With HSE, we obtain for a neutral V vacancy in Ta2V3Ni in R-3m (24-atom cell, from the pure elements) (remark: doubtful: it includes the strain energy of another functional's geometry) a ΔEf of 2.47 eV.

With AM05+U, we obtain for the Pb_Bi defect in BiInNi₂O₆ in R3, rhombohedral (1/4 substitution) an average DOS within approximately ±0.4 eV of the Fermi level of 0.316 states/eV per atom, a spin polarisation in the vicinity of the Fermi level of 46.69 %, a total spin magnetic moment of the cell of 9.484 Bohr magnetons and a maximum atom-resolved spin moment of 1.636 Bohr magnetons.

Calculations on a nanosheet of Mo₂NbSe₄Te₂ in Cm, monoclinic (1-layer-thick film) with N12 yield an average DOS within approximately ±0.2 eV of the Fermi level of 0.504 states/eV per atom.

With WC, we obtain for BeCdTe₃Zn (11-20) in P3m1, trigonal (4.3 Å thick layer) an ionization energy of 5.59 eV.